DFT results

Formula	Space group	experimental value	Method	Remark	Result
In6AlAs6P	R3m	-	PET-MAD-S 1.6 (machine-learned potential)	-	lowest optical phonon at the zone centre (negative if imaginary) 25.68 cm⁻¹; mean lattice thermal conductivity at 300 K 15.15 W/(m K); lattice thermal conductivity across the c axis at 300 K 16.50 W/(m K); lattice thermal conductivity along the c axis at 300 K 12.46 W/(m K); mean lattice thermal conductivity at 300 K with a single isotope of each element 15.17 W/(m K)
barium metatantalate	P3̄1m, no. 162	-	DFT-PBEsol	-	energy of formation -3.1 eV per atom
NbPtCuAl	F4̄3m, no. 216	-	DFT (LDA)	-	volume 14 Å³ per atom
CoPt	Pmma, no. 51	CoPt (CuAu type, P4/mmm): saturation moment per atom = 1 μB (0 K, ordered state)	DFT (LDA)	-	net moment 1.1 μB per atom
Sc₂MgSe₄ spinel	-	-	DFT-PBEsol	-	volume 24 Å³ per atom
HfMo₅	P4/mmm, no. 123	-	PET-MAD-S 1.6 (machine-learned potential)	-	volume 17 Å³ per atom
CoAgCu3	R3m	-	MACE-MPA-0 (machine-learned potential)	without LO-TO splitting	top optical phonon 226 cm⁻¹
Nb₄Mo₃Pt	Pmmm, no. 47	-	DFT-PBEsol	-	density of states within about 0.2 eV of the Fermi level 0.721 states/eV per atom; shear modulus (Hill average) 88.27 GPa; Young's modulus (Hill average) 235.4 GPa; Poisson's ratio (Hill average) 0.333; longitudinal speed of sound in a polycrystal 5.700 km/s; transverse speed of sound in a polycrystal 2.850 km/s